1. Nb2MoSi2 (P4/mbm), Cr replacing Mo (Cr_{Mo}), 1 in 6: HSE06 (remark: doubtful) total spin magnetic moment of the cell 2.258 μB
2. CaAgGa4 (C2/m): PBEsol N(E) within ~0.4 eV of EF 0.371 states/eV per atom, VRH shear modulus G 15.80 GPa, Young's modulus (Voigt–Reuss–Hill average) 43.71 GPa, Hill-averaged Poisson ratio 0.384, polycrystalline longitudinal sound velocity 3.692 km/s, polycrystalline transverse sound velocity 1.605 km/s